{"formula": "indium phosphide", "sg": "F-43m, #216", "case": "cadmium on the indium sublattice at the In-core 90° Shockley partial dislocation, Burgers vector 1/6⟨112⟩, line along ⟨110⟩, glide plane (111), core structure: glide set, with the double-period reconstruction, one defect per 16.7 Å of line", "xc": "dielectric-dependent r2SCAN hybrid on r2SCAN geometries", "remark": "the same calculation in r2SCAN missed its lab check in Si; includes the potential of a charged line, which depends on the cell", "binding energy to the dislocation, positive if they attract, Fermi level 64% of the way up the gap, charge +1 at the core and -1 in the bulk [eV]": 0.48}
{"formula": "W", "sg": "Im-3m", "case": "interstitial C at the ⟨100⟩ edge dislocation, Burgers vector ⟨100⟩, line along ⟨011⟩, glide plane (011), one defect per 8.9 Å of line", "xc": "r2SCAN on PBEsol geometries", "remark": "this method missed its lab check", "binding energy to the dislocation (positive = attractive) [eV]": 3.14}
{"formula": "zinc selenide", "sg": "F-43m, #216", "case": "V_Se defect at the 30° Shockley partial with Se core, Burgers vector 1/6⟨112⟩, line along ⟨110⟩, glide plane (111), lowest core structure found, one defect per 16.0 Å of line", "xc": "r2SCAN", "remark": "this method missed its lab check in Si", "defect–dislocation interaction energy at defect charge q = 0, with attraction counted as positive [eV]": 1.36}
{"formula": "silicon", "sg": "Fd-3m, #227", "case": "interstitial Hf at the perfect screw dislocation, Burgers vector 1/2⟨110⟩, line along ⟨110⟩, core structure: glide set, reconstructed with a double period, one defect per 15.4 Å of line", "xc": "HSE06 on r2SCAN geometries", "remark": "the same calculation in r2SCAN missed its lab check", "dislocation binding energy with the Fermi level at the middle of the band gap, positive if attractive, defect charge +1 in the bulk and 0 at the dislocation core [eV]": 1.70, "defect–dislocation interaction energy at defect charge q = +1, with attraction counted as positive [eV]": 1.55, "defect–dislocation interaction energy at defect charge q = 0, with attraction counted as positive [eV]": 2.07}
{"formula": "boron arsenide", "sg": "F-43m, #216", "case": "Ge_B at the As core of the 30° Shockley partial dislocation, Burgers vector 1/6⟨112⟩, line along ⟨110⟩, glide plane (111), core structure: glide set, with its core atoms paired along the line, one defect per 13.5 Å of line", "xc": "dielectric-dependent r2SCAN hybrid on r2SCAN geometries", "remark": "the same calculation in r2SCAN missed its lab check in Si; includes the potential of a charged line, which depends on the cell", "dislocation binding energy with the Fermi level at the middle of the band gap, positive if attractive, defect charge +1 in the bulk and -1 at the dislocation core [eV]": 0.83}
{"formula": "aluminum nitride", "sg": "P6_3mc, #186", "case": "S substituting for N at an a-type threading edge dislocation (TED), Burgers vector 1/3⟨11-20⟩, line along [0001], glide plane (1-100), core structure: 4 ring, one defect per 10.0 Å of line", "xc": "r2SCAN", "remark": "this method missed its lab check in Si; the clean core has a lower form, which was corrected for; the core shifts or is rebuilt, so it depends on the defects' spacing", "dislocation binding energy for a Fermi level 0.56 eV above the valence band maximum, positive if attractive [eV]": 2.52, "dislocation binding energy for a Fermi level 3.09 eV above the valence band maximum, positive if attractive [eV]": 2.90}
{"formula": "gallium nitride", "sg": "P6_3mc, #186", "case": "yttrium on the gallium sublattice at a threading mixed dislocation with b = 1/3⟨11-23⟩, Burgers vector 1/3⟨11-23⟩, line along [0001], glide plane (1-100), lowest core structure found, one defect per 10.4 Å of line", "xc": "dielectric-dependent r2SCAN hybrid on r2SCAN geometries", "remark": "the same calculation in r2SCAN missed its lab check in Si; may not be converged with the cell's size", "defect–dislocation interaction energy at defect charge q = 0, with attraction counted as positive [eV]": 2.44}
{"formula": "zinc oxide", "sg": "P6_3mc, #186", "case": "oxygen vacancy at the mixed (a+c) threading dislocation, Burgers vector 1/3⟨11-23⟩, line along [0001], glide plane (1-100), lowest core structure found, one defect per 10.4 Å of line", "xc": "dielectric-dependent r2SCAN hybrid on r2SCAN geometries", "remark": "the same calculation in r2SCAN missed its lab check in Si; may not be converged with the cell's size", "defect–dislocation interaction energy at defect charge q = +2, with attraction counted as positive [eV]": 1.96}
{"formula": "GaAs", "sg": "F-43m", "case": "Ga vacancy at the Ga core of the perfect 60° dislocation, Burgers vector 1/2⟨110⟩, line along ⟨110⟩, glide plane (111), core structure: glide set, with a 5/7 ring and a single period, one defect per 16.0 Å of line", "xc": "dielectric-dependent r2SCAN hybrid on r2SCAN geometries", "remark": "the same calculation in r2SCAN missed its lab check in Si; includes the potential of a charged line, which depends on the cell", "dislocation binding energy with the Fermi level at the middle of the band gap, positive if attractive, defect charge -2 in the bulk and -1 at the dislocation core [eV]": 2.41}
{"formula": "silicon carbide", "sg": "P6_3mc, #186", "case": "substitutional C on the Si site at the C core of the 30° Shockley partial on the basal plane, 4H polytype, Burgers vector 1/3⟨1-100⟩, line along ⟨11-20⟩, glide plane (0001), core structure: glide set, with its core atoms paired along the line, one defect per 12.3 Å of line", "xc": "HSE06 on r2SCAN geometries", "remark": "the same calculation in r2SCAN missed its lab check in Si", "dislocation binding energy for a Fermi level 0.46 eV above the valence band maximum, positive if attractive [eV]": 0.64, "dislocation binding energy for a Fermi level 2.39 eV above the valence band maximum, positive if attractive [eV]": 0.64}
{"formula": "Ge", "sg": "Fd-3m", "case": "interstitial Li at the perfect screw dislocation, Burgers vector 1/2⟨110⟩, line along ⟨110⟩, core structure: glide set, reconstructed with a double period, one defect per 16.1 Å of line", "xc": "r2SCAN", "remark": "this method missed its lab check in Si; the clean core has a lower form, which was corrected for", "dislocation binding energy for a Fermi level 0.05 eV above the valence band maximum, positive if attractive [eV]": 0.43, "dislocation binding energy for a Fermi level 0.15 eV above the valence band maximum, positive if attractive [eV]": 0.43}
{"formula": "GaSb", "sg": "F-43m", "case": "Mg on Ga's site at the Ga core of the 90° Shockley partial, Burgers vector 1/6⟨112⟩, line along ⟨110⟩, glide plane (111), core structure: glide set, with the double-period reconstruction, one defect per 17.3 Å of line", "xc": "r2SCAN", "remark": "this method missed its lab check in Si; includes the potential of a charged line, which depends on the cell", "defect–dislocation interaction energy at defect charge q = -1, with attraction counted as positive [eV]": 0.21}